According to DFT-PBEsol, Au1 In1 N2 Ti4 (P-6m2, #187) has a softest optical mode frequency at q = 0 (negative if unstable) of 67.29 cm-1, an e-ph resistivity at room temperature (I ∥ ab) of 38.56 micro-ohm cm, a c-axis resistivity due to electron-phonon scattering at room temperature of 60.78 micro-ohm cm, an e-ph coupling constant of 0.391 and an average distance an electron travels between collisions at room temperature of 4.933 nm. According to DFT (LDA), SrMg2CuGa (I4mm) (on the lattice of SrMg2AuGa) has a density of states N(E) averaged over approximately EF ± 0.2 eV of 0.684 states/eV per atom. At the DFT-PBEsol level, Cu3 Ge1 La1 (Cm, #8) (remark: without LO-TO splitting) shows a highest phonon wavenumber at q = 0 (without LO–TO splitting) of 230 cm-1. According to rVV10, As1 Bi1 Se1 (C2/m, #12) (under 1 GPa) (remark: without LO-TO splitting) has a highest phonon wavenumber at q = 0 (without LO–TO splitting) of 202 cm-1.